Calculated properties

| Compound | Space group | Functional | Result |
|---|---|---|---|
| Ba2Ca2P2Se | I4/mmm | r²SCAN+rVV10 | gap slope with pressure -53.4 meV/GPa; theoretical gap slope with log volume 2.16 eV; theoretical least direct gap slope with log volume 1.69 eV; hydrostatic bulk modulus 40.5 GPa |
| BaMg2Ag4Zn | R-3m | DFT (r2SCAN) | mean Bader basin volume (Ba) 31.3 Å³; mean Bader basin volume (Mg) 8.1 Å³; mean Bader basin volume (Ag) 29.6 Å³; mean Bader basin volume (Zn) 15.3 Å³ |
| Rb2PbCeS4 | P2/m | r²SCAN+rVV10 shifted to the HSE06 gap | theoretical onset above band gap 0.37 eV; onset of direct absorption at 10 per μm 2.65 eV; direct absorption at 589 nm 8.8 per μm; efficiency of an ideal solar cell 0.5 μm thick by direct absorption 22.4 % |
| Ba3Mg2Ag4Zn2 | P-3m1 | DFT (r2SCAN) | resistivity times mean free path along worst axis 31.9 ×10⁻¹⁶ Ω m² |
| C3H8ClNO4 | P21/c | r²SCAN+rVV10 shifted to the HSE06 gap | refractive index at 589 nm (at 33° from a) 1.57; refractive index at 589 nm (at 22° from c) 1.60; refractive index at 589 nm (along b) 1.60 |
| Ta2C | P-31m | DFT (r2SCAN) | resistivity times mean free path along worst axis 22.2 ×10⁻¹⁶ Ω m² |
| CuCoGaO4 | Imma | r²SCAN+U | volume 10.2 Å³ per atom |
| Ti2CrNi | Fm-3m | DFT (r2SCAN) | volume 13.4 Å³ per atom |
| TaNiGe | P4/nmm | DFT (r2SCAN) | electrons per atom (filled shells, Ta 5d) 4.1; band centre from the Fermi level (filled shells, Ta 5d) -2.76 eV; electrons per atom (filled shells, Ni 3d) 8.8; band centre from the Fermi level (filled shells, Ni 3d) -2.52 eV; electrons per atom (filled shells, Ge 4s) 1.3; band centre from the Fermi level (filled shells, Ge 4s) -10.27 eV |
| La12Cu5In | Immm | DFT (r2SCAN) | net magnetic moment 0.03 μB per atom |
| Sr2Pd6SnAs | R-3m | DFT (r2SCAN) | plasma frequency 3.20 eV; rms Fermi velocity 4.62 ×10⁵ m/s; resistivity times mean free path 24.3 ×10⁻¹⁶ Ω m²; lowest plasma frequency 2.47 eV; highest plasma frequency 3.51 eV; resistivity times mean free path along best axis 21.1 ×10⁻¹⁶ Ω m² |
| AgHgF3 | R3c | r²SCAN shifted to the HSE06 gap | refractive index at long wavelengths 1.89; electronic permittivity 3.56; refractive index at 589 nm 2.05; birefringence at long wavelengths 0.014; birefringence at 589 nm 0.084; onset of direct absorption at 1 per μm 2.02 eV |
| YIrSi | P4/nmm | DFT (r2SCAN) | nearest neighbours (Ir–Si) 2.45 Å; nearest neighbours (Y–Si) 3.00 Å |
| K2SrCdBi2 | Pmc2_1 | r²SCAN+rVV10 | mean Bader charge (K) 0.72 e; mean Bader charge (Sr) 1.39 e; mean Bader charge (Cd) 0.05 e; mean Bader charge (Bi) -1.44 e |
| Ba5Si6 | Cmmm | DFT (r2SCAN) | resistivity times mean free path along worst axis 124 ×10⁻¹⁶ Ω m² |
| InGaWO6 | P-31c | DFT (r2SCAN) | electron density of states mass 3.1 m_e; effective density of conduction states at 300 K 1.4e+20 per cm³; distance to the next conduction band 0.05 eV; hole mass 4.1 m_e; hole density of states mass 15 m_e; effective density of valence states at 300 K 1.5e+21 per cm³ |